| Formula | Symmetry | Theory | Density of states within about 0.4 eV of the Fermi level [states/eV per atom] |
|---|---|---|---|
| SrGa2Al intermetallic | Pnma | DFT (r2SCAN) | 0.265 |